formula, space group, case, method, remark, result
InGa4Sb5, R3m, under biaxial strain of +2.4% in the (0001) plane, DFT (PBEsol), without LO-TO splitting, highest Γ-point phonon frequency 207 cm^-1
Ca4PAsI2, P2/m, -, HISS+SOC, -, theoretical bandgap energy 2.5 eV
InGa3P2As2, P3m1, -, HISS, -, theoretical lowest direct bandgap 1.225 eV
CsFeF6, R-3m, -, PBEsol+SOC, -, net magnetic moment μ 0.4 Bohr magnetons per atom